CH3CH2OH* dissociation to CH3CH2O* and H* on Ru(0001) with 1.9 preadsorbed methylcyclopentadienyl groups per nm² (A = 1.59 nm²) was studied in RPBE//rev-vdW-DF2 (remark: any barrier to entering the layer is left out), where its transition-state energy referenced to the vapour-phase reactant equals 0.87 eV.

the reaction Rh(cod)(Cp)* → Rh(cyclo[CH2CH2CHCHCH2CHCHCH])(Cp)* + H* on Rh(211) precovered with 7.9 O per nm² (1.78 nm² cell, cod: 1,5-cyclooctadiene) was studied in optB88-vdW//rev-vdW-DF2 (remark: the same calculation in rev-vdW-DF2 missed its lab check on clean surfaces' barriers; the barrier may be too high, as the path starts above the reactants' lowest state; the layer rearranges into a higher form than its reference, and a lower one may exist), where its transition-state energy referenced to the vapour-phase reactant equals -0.08 eV and its difference in gas-referenced transition-state energy between the covered and clean surfaces (covered − clean) equals 2.47 eV.

Within optB88-vdW//rev-vdW-DF2, the reaction Mo(CH2CHCH2)Cp(CO)2* → MoCp(CO)2* + CH2CHCH2* on Mo(110) precovered with 4.6 O per nm² (A = 1.75 nm²) (remark: the same calculation in rev-vdW-DF2 missed its lab check on clean surfaces' barriers; any barrier to entering the layer is left out) is found to have a transition-state energy referenced to the vapour-phase reactant of -4.04 eV.

Within RPBE//rev-vdW-DF2, the dissociation of adsorbed CH3OH into adsorbed CH3O and H on PF3-precovered Ir(111) (2.9 PF3 per nm²) (A = 1.03 nm²) (remark: any barrier to entering the layer is left out) is found to have a transition-state energy referenced to the vapour-phase reactant of 1.06 eV.